Calculated properties

Li<sub>2</sub>BaSn<sub>2</sub>Te<sub>4</sub> in #166 by DFT-r2SCAN → high-frequency dielectric constant ε<sub>∞</sub> 10.12
Bi<sub>2</sub>Ti<sub>2</sub>O<sub>7</sub> (bismuth pyrotitanate) in #145 by r2SCANh, of the electrons alone, at long wavelengths → index of refraction 2.441, n<sub>max</sub> − n<sub>min</sub> 0.005
CsBa<sub>5</sub>Ta<sub>4</sub>Nb<sub>2</sub>O<sub>18</sub> in #123 by DFT-r2SCAN → ΔR between polarizations at 633 nm 13 points, a* − b* 42
Ta<sub>2</sub>O<sub>3</sub>N in #224 by DFT-r2SCAN → rms Fermi velocity 2.34 10⁵ m/s, plasma frequency along the a axis 2.64 eV, ħω_p,b 2.64 eV, ω<sub>p</sub> (E ∥ c) 2.64 eV
half-Heusler LuPtBi by r2SCAN+rVV10 → density ρ 13.44 g/cm^3, signed distance to the hull of all other phases (positive above) -169 meV per atom, cohesion energy 5.51 eV per atom, D(E<sub>F</sub>) 0.03 per eV per atom
Na<sub>2</sub>Ti<sub>3</sub>O<sub>7</sub> (disodium trititanate) in #11, temperature: 300 by r2SCAN+U → lattice thermal conductivity along the most conductive direction at 300 K (BTE, r2SCAN+U) 2.95 W m-1 K-1, average κ<sub>L</sub> at 300 K without isotope scattering (r2SCAN+U, phonon BTE) 2.22 W m-1 K-1, relative weight of four-phonon processes in the scattering of heat-conducting phonons at 300 K (r2SCAN+U Boltzmann transport) 19.3 %, thermal-conductivity-weighted median phonon mean free path Λ<sub>50</sub> at 300 K (Boltzmann transport, r2SCAN with Hubbard U) 9.1 nm, r2SCAN+U phonon thermal conductivity in the a direction at 300 K from Boltzmann transport theory 2.39 W m-1 K-1, κ<sub>lat</sub>,b (300 K, BTE, r²SCAN+U) 2.95 W m-1 K-1
Mn<sub>4</sub>FeGe<sub>3</sub> in #162 by r2SCAN+DMFT at 600 K with a fixed double counting, paramagnetic, with an assumed rate for phonons → DMFT resistivity at 600 K 197 micro-ohm cm, S (DMFT, 600 K) -2 uV/K
ordered Hf<sub>0.5</sub>Ti<sub>0.5</sub>Nb in #216, (210) surface by DFT-r2SCAN → E<sub>surf</sub> 2.05 J/m2
Zn<sub>3</sub>In<sub>2</sub>VO<sub>8</sub>F in #36 by DFT-HSE06 → E<sub>form</sub> -1.83 eV per atom
ScMoC<sub>2</sub> in #194 by DFT-r2SCAN → E<sub>form</sub> -0.45 eV per atom
Sr<sub>2</sub>HfO<sub>4</sub> in #61, (010) surface by DFT-r2SCAN → E<sub>surf</sub> 1.08 J/m2
Mg<sub>8</sub>TiSn<sub>7</sub>N<sub>16</sub> in #1 by DFT-HSE06 → computed bandgap 2.67 eV
Ta<sub>2</sub>NbRh in #225 by DFT-r2SCAN → bulk modulus B<sub>0</sub> 226 GPa
SrBi<sub>2</sub>Se<sub>4</sub> in #166 by DFT-HSE06 → computed bandgap 1.21 eV
CuAuAl2Te4 in I-42m by DD-r2SCANH with spin-orbit coupling → computed bandgap 1.23 eV
HgFe<sub>2</sub>O<sub>4</sub> (mercury ferrite) in #227, temperature: 300, grain: 50 by Boltzmann equation in PET-OMat, on a structure that the potential relaxed and DFT didn't (remark: without scattering by spins) → MLIP-BTE ⟨κ<sub>lat</sub>⟩ at 300 K 3.25 W m-1 K-1, largest principal value of the lattice thermal conductivity tensor at 300 K (machine learning interatomic potential, phonon BTE) 3.25 W m-1 K-1, lowest directional lattice thermal conductivity at 300 K from the Boltzmann transport equation with a machine-learning interatomic potential 3.25 W m-1 K-1, max/min LTC anisotropy at 300 K (MLIP-BTE) 1.00, mean lattice contribution to the thermal conductivity at 300 K with all elements monoisotopic (Boltzmann equation, machine-learnt potential) 3.26 W m-1 K-1, κ<sub>L</sub> along a at 300 K (MLIP, BTE) 3.25 W m-1 K-1
LaCoSb<sub>2</sub> in #129 by DFT (LDA) → volume per atom 22.9 A^3/atom
Ba<sub>2</sub>Os<sub>3</sub>Si<sub>5</sub> in #72 by r2SCAN, with independent particles → imaginary refractive index k of the film at 193 nm 1.87, film n at 193 nm 2.13, layer thickness d (OD = 3, λ = 193 nm) 56 nm
MgTaVPt3Ge3 in Cm by Meep, on r2SCAN with the gap of HSE06 → wire-grid extinction ratio (ER) at λ = 365 nm 48.9 dB, optical transmission through the wire-grid polarizer (WGP) at 365 nm 60 %
La2AuGe3 in P-6m2, spin-orbit: if heavy by Eliashberg theory (on r2SCAN's linear response, with PBEsol's spin-orbit correction) → intrinsic coherence length ξ<sub>0</sub> (r²SCAN, SOC-corrected where applicable) 87 nm, r2SCAN pairing gap variation over the Fermi surface, with spin-orbit correction if any 77 %, r2SCAN λ⟨ω²⟩ with spin-orbit correction where applied 129 meV²
Cu<sub>2</sub>CdO<sub>4</sub> in #88, gap: HSE06, wavelength: 313, period: 100, width: 30, height: 150 by r2SCAN+U with the gap of HSE06, with independent particles → film n at 313 nm 2.92, imaginary refractive index k of the film at 313 nm 2.37
Cu2DySi2 in I4/mmm by phonons alone in PBEsol, at 300 K → electron mean free path λ (300 K) 17.8 nm
BaBi<sub>2</sub>OF<sub>10</sub> in #2 by r2SCAN+rVV10 → density ρ 6.24 g/cm^3, signed distance to the hull of all other phases (positive above) 180 meV per atom, cohesion energy 3.80 eV per atom
BaFe<sub>2</sub>N<sub>2</sub> in #72 by DFT-r2SCAN → E<sub>form</sub> -0.44 eV per atom